Ti(OiPr)4 adsorbed on bare Pt(111), coverage 0.60 per nm², intact; rev-vdW-DF2; shortest bond from adsorbate Ti to surface Pt 2.83 Å
thermal ALD of TiSi2 on Si-terminated C49-TiSi2(021) (axes a < c < b) using TiF4, SiH4 and H2 dosed in that order, doses: 10 Pa for 2 s then 100 Pa for 10 s then 100 Pa for 10 s, with 5 s purges; a mean-field microkinetic model on r²SCAN+rVV10//rev-vdW-DF2 (worse than guessing on published processes) (remark: this model missed its lab check; some by-products' volatility is assumed; a dose's limit may be the assumed depth at some temperatures); lowest temperature of the ALD window (scanned from 50 to 400 °C) 200 °C
fluorinated (10-10) facet of wurtzite-phase ZnO carrying 11.9 F per square nanometre, ligand transfer F* + SiCl(CH3)3 → Cl* + SiF(CH3)3, which hands Cl to a top Zn atom (originally bonded to 4 F and 1 O), 1.34 nm² cell; r²SCAN+rVV10 (remark: not checked against measurements; the surface is metastable, as it has a lower form); energy of the most strongly bound state found (relative to the separated reactants) -1.82 eV; reaction energy (from the most strongly bound state found to the separated products) 0.88 eV
a-SiO2 with 4.1 surface OH sites per nm², band of the bend of OH bonded to Si (mixed with the antisymmetric Si-O stretch of O bonded to two Si; the higher in wavenumber of 2 such; one mode per cell) at the reacting site before the step O-H* + O-SiH3* → (O)2SiH2* + H2 (earlier: SiH3(NiPr2) binds at O-H and loses NiPr2 as HNiPr2), 1.5 nm² cell; r²SCAN+rVV10 (remark: not checked against measurements; one small patch, and a learned potential made the glass); infrared intensity (per cell, field normal to the surface) 78 km/mol
reaction WO2Cl2 + CH3CH(CH3)OH → WO2(CH3CH(CH3)O)Cl + HCl in the gas phase; CCSD(T)//ωB97X-D3(BJ) (remark: the same calculation in ωB97M-V missed its lab check on activation energies; its basis overbinds saddles with such heavy atoms, so the barrier is probably too low); activation enthalpy at 298 K (from separated reactants, singlet path) 5.2 kJ/mol
bare rutile GeO2(110), ordered monolayer of the amine C8H19N (R-NH2 → RNH2*, R = octyl); rev-vdW-DF2 (remark: this kind of calculation missed its lab check; sensitive to the slab's thickness; at one density or more, not every molecule is bonded to the surface); packing density with the lowest energy per molecule (out of 2.8, 3.74 and 4.2) 2.80 molecules/nm²
CH3CCHC_ads → CH2CCHC_ads + H_ads on aluminum-terminated Ni2Al3(10-11); r²SCAN+rVV10//rev-vdW-DF2 (remark: not checked against measurements); reaction energy (each species adsorbed separately) 0.19 eV
gaseous GaHMeCl, name: chlorohydrido(methyl)gallium; binary-encounter-Bethe (BEB) theory on G0W0 levels//ωB97X-D3(BJ) (remark: not checked against measurements); total electron-impact ionization cross section at 12 eV 0.201 Å²; total electron-impact ionization cross section at 15 eV 1.46 Å²; total electron-impact ionization cross section at 20 eV 3.94 Å²; total electron-impact ionization cross section at 30 eV 7.13 Å²; total electron-impact ionization cross section at 50 eV 9.59 Å²; total electron-impact ionization cross section at 70 eV 10.0 Å²
Ga_Al defect near the interface between amorphous Al2O3 and the amorphous InGa3Zn2O8 beneath it, 0.3 Å into the amorphous Al2O3 from interface 2, at a site bonded to 4 O; HISS (remark: one site in one model; a metastable level in HSE06; involves a charge at which the stack's own anions bond to each other; the same calculation in HSE06 missed its lab check); transition level above valence band of amorphous InGa3Zn2O8 (+2/+1) 1.96 eV
silicon monovacancy near the interface of HfO2 with the (001) face of silicon, 3.1 Å into the Si from interface 1, the upper (001) face of Si against HfO2; TASK (remark: one site in one model; a metastable level in HSE06; the same calculation in HSE06 missed its lab check); transition level above valence band of Si (-1/-2) 0.79 eV
amorphous AlOF model, ligand transfer F* + Al(C2H5)3 → C2H5* + AlF(C2H5)2, which hands C2H5 to a top Al atom (originally bonded to 4 F and 2 O), 1.39 nm² cell; rev-vdW-DF2//r²SCAN+rVV10 (remark: not checked against measurements; one site of one small amorphous model; the starting site has a lower form); energy of the most strongly bound state found (relative to the separated reactants) -2.01 eV; reaction energy (from the most strongly bound state found to the separated products) 1.79 eV
uncoated beta-Mo2N(001), ordered monolayer of the carboxylic acid C5H10O2 (R-COOH → RCOO* + ½ H2, R = butyl), 5.54 molecules per nm², 1 per cell; rev-vdW-DF2 (remark: this kind of calculation missed its lab check; r2SCAN+rVV10's magnetism here may be an artefact; such changes were mostly too negative); change in work function on coating -1.04 eV
Ta substituting for Ru at the Σ3 (111)[1-10] symmetric tilt grain boundary in CsCl-type RuAl, one solute atom per 0.62 nm²; DFT (PBEsol) (remark: not checked against measurements; the fracture surfaces are metastable); Rice-Wang change in the work of separation per solute atom (negative if embrittling) (solute at its most stable site on either fracture surface) -1.49 eV
one adsorbed Au atom on a (110)-oriented W substrate compressed by 1.5% along both in-plane directions; DFT (PBEsol) (remark: the same calculation in r2SCAN+rVV10 missed its lab check on metal adatoms); adsorption energy from the free atom (negative if bound) -4.092 eV
reaction C2H2* → 2 CH* on Al-terminated D023-ZrAl3(110); rev-vdW-DF2; C-C distance in the transition state (breaking bond) 2.19 Å; magnitude of the transition state's imaginary frequency (rigid slab) 295 cm-1; net Bader charge on the adsorbate in the transition state -3.02 e; zero-point correction to the forward barrier -0.11 eV
otherwise H-terminated Si(110), band of the Ge-H stretch of GeH3 bonded to Ge (one mode per cell) at the reacting site after the step Ge2H6(g) → GeH3* + GeH3* (at two bonded surface atoms (bare Si and bare Ge)), 1.3 nm² cell; DFT (PBEsol) (remark: not checked against measurements; the product may have lower forms; rough, from few k-points); infrared intensity (per cell, summed over both in-plane directions) 220 km/mol
a-InGaZnO4 (low density, 5.53 g/cc), O atom (bonded to 1 In, 1 Ga and 1 Zn; 3.34 Å from the defect) at an O vacancy with one H 2.5 Å away (charge -1; as H on metal; the missing O was bonded to 4 In; the metals nearest to the vacant site are In at 1.9 Å, In at 2.0 Å, In at 2.5 Å, In at 2.7 Å and Ga at 3.6 Å); LAK on r²SCAN geometries (remark: such values missed their lab check; a learned potential made the glass; metals trap two of the electrons, and in HSE06 such forms are almost never as stable as charge +1; includes a lasting rearrangement of the glass); quadrupole coupling C_Q of ¹⁷O 5.22 MHz
(0001) face of hexagonal-phase La2O3 after hydroxylation, with OH at an areal density of 10.0 nm⁻², Si atom (in Cl5Si2; bonded to 3 Cl and Si, and to O of the surface) of the adsorbed product of the step O-H* + Si2Cl6 → O-Si(SiCl3)Cl2* + HCl (SiCl3 = trichlorosilyl), coverage 0.83 per nm²; r²SCAN on r²SCAN+rVV10 geometries (remark: one of several forms of this termination; the surface is metastable, as it has a lower form; the product may have lower forms; a little less sure, as it converged slowly); Bader charge of Si (with the core hole, counting its charge) 1.43 e; adsorbate's gain of Bader electrons with the core hole (which overstates the charge transfer) 0.27
β-Si3N4, Ir_Si, charge 0, spin 1/2, about Cs symmetry; r²SCAN on HSE06 geometries; net spin on all the Ir atoms 0.54 electrons; net spin on all the N atoms 0.40 electrons; net spin on all the Si atoms 0.06 electrons
ordered In0.25Al0.75P (P-43m), Hf_Al, an ordered alloy; DD-RSH-CAM (remark: spin-orbit coupling matters here, and is left out; less sure for a partly filled d or f shell; this method missed its lab check); transition level above valence band (+1/0) 2.02 eV; transition level below conduction band (+1/0) 0.53 eV
zinc-blende GaP (F-43m), (Zn_Ga + Zn_Ga) complex, charge -1, spin 1/2, about C2v symmetry, nucleus: P with 4 Ga at 2.35 to 2.37 Å, 3.84 Å from the atom with the most spin, mean of 4 alike; HSE06 hybrid DFT (remark: probably depends on the cell's size); net spin on the atom (in its Voronoi cell) 0.018 electrons; net p spin on the atom (in its PAW sphere) 0.012 electrons
wurtzite AlN (P63mc), Y on Al's site, neutral; PBEsol (partly with r²SCAN force constants) + T-matrix (remark: not checked against measurements); lowest resonant phonon-scattering frequency (sharp or broad, from the scattering phase shifts) 3.6 THz
amorphous indium gallium zinc oxide with an atomic ratio of In:Ga:Zn = 1:4:1, O atom (neighbours Ga at 1.87 Å (which has 4 O), Ga at 1.94 Å (6 O), Zn at 1.95 Å (4 O), Zn at 2.39 Å (5 O)), defect-free, quenched sample 8, 1 eV broadening, energy scale calibrated to ZnO's measured peak; LAK with a full core hole on r²SCAN geometries (remark: such values missed their lab check; a learned potential made the glass); onset of the O K-edge absorption (where the cross-section reaches 0.25 Mb) 532.74 eV; centroid of the O K-edge absorption (over 528 to 548 eV) 538.74 eV; peak energy of the O K-edge absorption (1st of 3 peaks) 535.2 eV; peak energy of the O K-edge absorption (2nd of 3 peaks) 537.3 eV; peak energy of the O K-edge absorption (3rd of 3 peaks) 539.3 eV
rhombohedral LaAlO3 (R-3c), (Mg_Al + Ca_La) complex, in its lowest form at each charge; HSE06 hybrid DFT (remark: the pair may not be bound; not checked against measurements); transition level above valence band (0/-2) 0.69 eV